Simulation summary

LaMoO3 [Pnma], gap: HSE06, wavelength: 589, thickness: 500 by r2SCAN+U with independent particles and HSE06's gap, where absorption reaches 1 per μm (remark: 0.30 eV above the gap) → photon energy at which the absorption coefficient reaches 1 μm⁻¹ 3.06 eV
triclinic Cs₆Lu₈O₁₂(O₂)₃ [P-1, #2], gap: HSE06, wavelength: 589, thickness: 500 by r2SCAN with independent particles and HSE06's gap, where absorption reaches 1 per μm (remark: 0.31 eV above the gap) → photon energy at which the absorption coefficient reaches 1 μm⁻¹ 3.63 eV
monoclinic SrLaZrTaO₄N₂ [P2₁, #4], gap: HSE06, wavelength: 775, thickness: 500 by r2SCAN with independent particles and HSE06's gap, where absorption reaches 1 per μm (remark: by direct transitions alone, 0.30 eV above the indirect gap) → photon energy at which the absorption coefficient reaches 1 μm⁻¹ 3.45 eV
orthorhombic Mo₂O₅Cl₂ [Cmc2₁, #36] by r2SCAN with independent particles and HSE06's gap, where absorption reaches 1 per μm → photon energy at which the absorption coefficient reaches 1 μm⁻¹ 3.35 eV